When the (1 1 0) tetragonal CaMgLa$_2$ surface (space group P4/mmm) (11.3 Å film) is calculated with WC, the work function is 2.2 eV.

When the (0001) hexagonal Cu$_3$Si surface (space group P6$_3$/mmc) (8.1 Å film) is calculated with BEEF-vdW (remark: doubtful: it includes the strain energy of another functional's geometry), the surface energy is 1.0 J/m².